Crystal  Space group  Functional  Remark  Hole mass (harmonic mean over directions) [m_e]
YAlO3  P63cm  PBEsol  doubtful  1.622